one F atom on free-standing graphene with a six-atom hole (one ring) whose 6 rim atoms each carry one F, saddle-point configuration for penetration | RPBE-D3(0) on r²SCAN+rVV10 geometries (remark: changing places with one of the sheet's atoms may be far easier; changing places with one of the sheet's atoms is probably far easier; the spin state depends on the k-mesh) | total spin moment Ms: 0.91 Bohr magnetons
oxygen vacancy with incorporated nitrogen near the interface between amorphous HfO2 and the amorphous SiO2 beneath it, at a depth of 0.8 Å in amorphous SiO2 from interface 1 | HSE06 (remark: one site in one model) | M_tot (spin) for charge state -1: 0.00 Bohr magnetons | shortest bond length of the N atom, to Si, charge state -1: 1.660 Å | IAO partial charge on N (charge state -1): -1.15 e
a Ga vacancy near the interface of SiO2 on GaN(1-100), 6.3 Å into the GaN from interface 1, at a site bonded to 4 N | HSE06 (remark: one site in one model) | M_tot (spin) for charge state -1: 2 Bohr magnetons | shortest N-N distance across the vacancy in charge state -1: 3.40 Å | largest local magnetic moment by Hirshfeld analysis, on N, charge state -1: 0.74 Bohr magnetons
missing W atom near the interface between an amorphous Al2O3 overlayer and monolayer WSe2, depth 3.2 Å in the WSe2 monolayer from interface 2, 6 Se neighbours | HSE06+D3(BJ) (remark: one site in one model) | M_tot (spin) for charge state +1: 3 Bohr magnetons | shortest Se-Se distance across the vacancy in charge state +1: 3.11 Å | largest local magnetic moment by Hirshfeld analysis, on Se, charge state +1: 0.41 Bohr magnetons
an S vacancy with added Cl near the interface of amorphous Al2O3 on monolayer MoS2, 1.5 Å into the monolayer MoS2 from interface 1 | HSE06+D3(BJ) (remark: one site in one model) | M_tot (spin) for charge state +1: 0.00 Bohr magnetons | shortest bond length of the Cl atom, to Mo, charge state +1: 2.452 Å | IAO partial charge on Cl (charge state +1): -0.06 e
Ga vacancy near the interface of an Al2SiO5 layer on a GaN(0001) substrate, depth 6.1 Å in GaN, interface 1 = Ga-polar (0001) GaN meeting Al2SiO5, 4 N nearest neighbours | HSE06 (remark: one site in one model) | M_tot (spin) for charge state -1: 2 Bohr magnetons | shortest N-N distance across the vacancy in charge state -1: 3.42 Å | largest local magnetic moment by Hirshfeld analysis, on N, charge state -1: 0.74 Bohr magnetons
O on As's site near the interface of Al2O3 on As-terminated In0.5Ga0.5As(001), 4.4 Å into the In0.5Ga0.5As from interface 1, the upper As-terminated (001) face of In0.5Ga0.5As against Al2O3, at a site bonded to 2 Ga + 2 In | HSE06 (remark: one site in one model) | M_tot (spin) for charge state 0: 1 Bohr magnetons | shortest bond length of the O atom, to Ga, charge state 0: 1.945 Å | IAO partial charge on O (charge state 0): -0.76 e | largest local magnetic moment by Hirshfeld analysis, on Ga, charge state 0: 0.32 Bohr magnetons
oxygen vacancy near the interface between amorphous Al2O3 and ZnO(11-20), distance to interface 2 = 3.5 Å, in a-Al2O3, Al coordination number 3 | HSE06 (remark: one site in one model) | M_tot (spin) for charge state +2: 0.00 Bohr magnetons | shortest Al-Al distance across the vacancy in charge state +2: 4.10 Å
vacant Si site near the interface of SiO2 on 4H-SiC(11-20), in 4H-SiC, 6.8 Å from interface 1, site coordinated by 4 C | HSE06 (remark: one site in one model) | M_tot (spin) for charge state -1: 3 Bohr magnetons | shortest C-C distance across the vacancy in charge state -1: 3.31 Å | largest local magnetic moment by Hirshfeld analysis, on C, charge state -1: 0.49 Bohr magnetons
Pt_Si–H complex near the interface of HfO2/SiO2 on Si0.75Ge0.25(001) strained to Si, 3.1 Å inside Si0.75Ge0.25 from interface 1, the top Si0.75Ge0.25 (001) surface capped by SiO2 | HSE06 (remark: one site in one model) | M_tot (spin) for charge state -1: 0.00 Bohr magnetons
Si dangling bond (backed by one Ge, one O and one Si) with added SH near the interface of HfO2/SiO2 on Si0.5Ge0.5(001) strained to Si, 0.6 Å inside Si0.5Ge0.5 from interface 1, the top Si0.5Ge0.5 (001) surface capped by SiO2 | HSE06 (remark: one site in one model) | M_tot (spin) for charge state 0: 0.00 Bohr magnetons
Si dangling bond (backed by two N and one O) with added S near the interface of SiO2 on Si3N4, at a depth of 0.7 Å in amorphous Si3N4 from interface 2 | HSE06 (remark: one site in one model) | M_tot (spin) for charge state 0: 1 Bohr magnetons | shortest bond length of the S atom, to Si, charge state 0: 2.086 Å | IAO partial charge on S (charge state 0): -0.19 e | largest local magnetic moment by Hirshfeld analysis, on S, charge state 0: 0.77 Bohr magnetons